DFT results

formula & symmetry & theory & elastic Debye temperature [K] & measured \\
\hline
HgS$_{2}$Zn & #156 & GGA-PBEsol & 227.0 & - \\
Ni & - & GGA-PBEsol & 511.3 & Debye temperature = 450 K (low-temperature value) \\
GeSi11 & Cm & PET-MAD-S 1.6 (machine-learned potential) & 555.1 & - \\
In8N7As & Fmm2 & GFN1-xTB (tight binding) & 260.4 & - \\